Computed values

Formula; Space group; System; Functional; Remark; Result; lab value
Cr₂In; I4/mmm, #139; (1 0 1)-oriented surface, 8.6 Å film; LDA; doubtful: it includes the strain energy of another functional's geometry; surface formation energy 2.0 J m-2; -
Ge₂NPO; Cc, #9; -; PBEsol; -; ΔEf -0.4 eV per atom; -
ReFe3; P63/mmc; (0001) surface, 10.0 Å film; LDA; doubtful; work function Φ 5.1 eV; -
NbNiAl₂; I4̄m2, #119; (1 0 0)-oriented surface, 5.7 Å film; PBE; -; "nearest-neighbor distance averaged over all atoms 2.610 Å; height difference between the highest and lowest nuclei in the film 3.974 Å; shortest interatomic distance d_min 2.567 Å"; -
GaAlB2N4; Cm; (010) surface, 7.1 Å film; HSE06@PBE; doubtful: differences from other cells or methods may come from unequal k-meshes, smearings or other settings; conduction band minimum below the vacuum level 2.8 eV; -
ordered Hg₀.₅Zn₀.₅F₂; Cmmm, #65; (1 0 0)-oriented surface, 7.0 Å film; LDA; -; surface formation energy 0.4 J m-2; -
Cs3RbGa4S8; C2; -; r²SCAN; -; "hole effective mass (harmonic mean over directions) 2.085 m0; CsGaS₂–RbGaS₂ mixing energy (C2/c endmembers as reference) 2.050 meV/atom"; -
zinc-blende InP; F4̄3m, #216; (1 1 0)-oriented surface, 12.4 Å film; LDA; -; surface formation energy 0.8 J m-2; surface energy = 0.86 J/m² ((110) face, fracture surface energy)
BaFe₂S₃; Cmcm, #63; (1 1 0)-oriented surface, 13.6 Å film; MACE-MPA-0 (machine-learned potential); -; surface formation energy 0.3 J m-2; -
orthorhombic LaGaO₃; Pnma, #62; (1 0 0)-oriented surface, 5.5 Å film; PBEsol; -; "nearest-neighbor distance averaged over all atoms 2.001 Å; height difference between the highest and lowest nuclei in the film 4.641 Å; shortest interatomic distance d_min 1.871 Å"; -
Ta3W2Cr3N4; P4mm; C substituting for N (next to 5 Ta and 1 W), 25% C; LDA; -; density of electronic states g(E) within roughly 0.4 eV on either side of the Fermi level 0.410 states/eV per atom; -
LuScSbBi; R3m; (11-20) surface, 6.4 Å film; PBE; -; surface formation energy 1.0 J m-2; -